Computed values

HSE gives interstitial H at the Σ3 (112)[1-10] symmetric tilt grain boundary in diamond-cubic Si (q = -1, 1 solute atom per 1.45 nm²) (remark: not checked against measurements; no finite-size charge correction) a segregation energy from interstitial solution in bulk silicon to the energetically most favourable site (negative if bound) of -0.69 eV.